Crystal, Symmetry, System, Theory, Remark, D(E) averaged from about 0.4 eV below to about 0.4 eV above E_F [states/eV per atom]
Ti2Si3, P63/mmc, "W_Ti, 1-in-16 replacement", DFT-PBEsol, -, 0.571
Ir6Zn5Ge, Cmmm, "Ge_Zn^{0} (site 3 of 3), periodic cell with 36 atoms", DFT (r2SCAN), -, 0.299
Sc8SiAs3Te4, R-3m, "Cl_Te (site 1 of 2), 1-in-8 replacement", DFT-PBEsol, -, 0.422
In4Se3S2, C2/m, "Ge_In (next to 3 S and 3 Se), 1-in-12 replacement", DFT-PBEsol, -, 0.236
ZrPd6Si4, P-6m2, -, hybrid DFT (HSE06), -, 0.307
HfCuGaAl, Pmmm, "Cu_Ga^{0}, periodic cell with 32 atoms", hybrid DFT (HSE06), -, 0.303
Sc2ZrGaN, P4/mmm, "N_i^{0}, periodic cell with 40 atoms", DFT (r2SCAN), -, 0.471
BaSr3Pd, Pm-3m, "Ag_Pd, Ag doping level: 25%", r2SCAN+SOC, -, 0.846
SnZrNb2S8, P2/m, -, r2SCAN+D3(BJ), -, 0.424
Ca3Sn, P63/m, "V_Sn^{0}, periodic cell with 24 atoms", DFT-PBEsol, -, 0.694
Pd7SnP2Te2, I4/mmm, "Sb_Te, 1-in-4 replacement", AM05, "doubtful: the average over energy may be far from the value at the Fermi level itself, and can even change the other way", 0.397
fcc Ir, -, "Mo_Ir, 1-in-27 replacement", hybrid DFT (HSE06), -, 0.594
C14 Be2W, P63/mmc, "Zr_W, 1-in-12 replacement", DFT (LDA), -, 0.304
ZrSnTe4, Imma, "Sn_Te^{0} (next to 1 Sn and 2 Zr), periodic cell with 24 atoms", DFT-PBEsol, -, 0.462
Nb3Sb, Pm-3n, "Ta_Nb, 1-in-24 replacement", DFT-PBEsol, -, 0.708
BaCuSi, P-6m2, -, optB88-vdW, -, 0.741